First-principles data

Ag2 Cu1 In1 (P3m1, No. 156), +1.5% biaxial strain in the (0001) plane
functional: PET-MAD-S 1.6 (machine-learned potential)
energy difference ΔE with respect to the unstrained lattice: 2.180 meV atom⁻¹
mean in-plane stress σ$_{∥}$ (positive = tensile): 1.278 GPa

As1 Cu3 S4 (Pmn2$_{1}$, No. 31), +1.6% biaxial strain in the (001) plane, other dimensions held
functional: r²SCAN
energy difference ΔE with respect to the unstrained lattice: 4.794 meV atom⁻¹
mean in-plane stress σ$_{∥}$ (positive = tensile): 2.842 GPa

ordered PbS$_{0.5}$Se$_{0.25}$Te$_{0.25}$ (Pm, No. 6), +2.25% biaxial strain in the (100) plane
functional: rev-vdW-DF2
energy difference ΔE with respect to the unstrained lattice: 5.057 meV atom⁻¹
mean in-plane stress σ$_{∥}$ (positive = tensile): 1.189 GPa

ordered Hf$_{0.5}$Zr$_{0.5}$N (Pmmn, No. 59), +2% biaxial strain in the (001) plane, other dimensions held
functional: SevenNet-0 (machine-learned potential)
energy difference ΔE with respect to the unstrained lattice: 17.33 meV atom⁻¹
mean in-plane stress σ$_{∥}$ (positive = tensile): 11.11 GPa

PtNiGeSi (Pm), -1.2% biaxial strain in the (001) plane
functional: PET-MAD-S 1.6 (machine-learned potential)
energy difference ΔE with respect to the unstrained lattice: 3.094 meV atom⁻¹
mean in-plane stress σ$_{∥}$ (positive = tensile): -2.949 GPa

Pb8S3Se5 (Pm), -0.8% biaxial strain in the (001) plane
functional: rev-vdW-DF2
energy difference ΔE with respect to the unstrained lattice: 1.750 meV atom⁻¹
mean in-plane stress σ$_{∥}$ (positive = tensile): -1.209 GPa

Mo2NbCN2 (Pm), -3.6% biaxial strain in the (001) plane
functional: PET-MAD-S 1.6 (machine-learned potential)
energy difference ΔE with respect to the unstrained lattice: 43.20 meV atom⁻¹
mean in-plane stress σ$_{∥}$ (positive = tensile): -17.34 GPa

Ga5AlPAs5 (P3m1), +1% uniaxial strain along [1-100]
functional: GFN1-xTB (tight binding)
energy difference ΔE with respect to the unstrained lattice: 0.560 meV atom⁻¹
uniaxial stress σ (positive in tension): 0.798 GPa

WMo2Si6 (C222), -0.8% uniaxial strain along [001]
functional: PET-OMAD-S+D3(BJ) (machine-learned potential)
energy difference ΔE with respect to the unstrained lattice: 0.851 meV atom⁻¹
uniaxial stress σ (positive in tension): -2.709 GPa

LuScTa2O8 (P2), +2.25% uniaxial strain along [001], other dimensions held
functional: SevenNet-0 (machine-learned potential)
energy difference ΔE with respect to the unstrained lattice: 5.236 meV atom⁻¹
uniaxial stress σ (positive in tension): 6.008 GPa

α-quartz SiO2 (P3221), +0.5% biaxial strain in the (0001) plane
functional: PET-OMat-S (machine-learned potential)
energy difference ΔE with respect to the unstrained lattice: 0.176 meV atom⁻¹
mean in-plane stress σ$_{∥}$ (positive = tensile): 0.437 GPa

Co1 Ni3 (R$\bar{3}$m, No. 166), +1.5% biaxial strain in the (0001) plane
functional: EAM (force field)
energy difference ΔE with respect to the unstrained lattice: 4.337 meV atom⁻¹
mean in-plane stress σ$_{∥}$ (positive = tensile): 3.970 GPa